Simulation summary

LAK on r²SCAN geometries run on amorphous InGaZnO4 of low density (5.53 g/cm³), In atom (neighbours O at 2.08, 2.10 and 2.24 Å; H at 1.68 Å; nearest metal In at 3.37 Å; 1.68 Å from the defect) at an O vacancy with one H 2.4 Å away (charge 0; as H on metal; the missing O was bonded to 2 In and 1 Zn; the metals nearest to the vacant site are In at 1.9 Å, In at 2.3 Å, Zn at 2.4 Å, In at 3.2 Å and Zn at 3.3 Å) (remark: not checked against measurements; a learned potential made the glass; the isotropic part lacks core polarization; this form is never the stable one in HSE06) finished: isotropic ¹¹⁵In hyperfine coupling = -235 MHz, principal ¹¹⁵In hyperfine value (smallest in size) = -221 MHz, principal ¹¹⁵In hyperfine value (middle in size) = -239 MHz, principal ¹¹⁵In hyperfine value (largest in size) = -245 MHz